First-principles data

With r²SCAN, we obtain for MnOsN2 (manganese osmium nitride) (#7) a net spin moment of 0.00 Bohr magnetons per atom.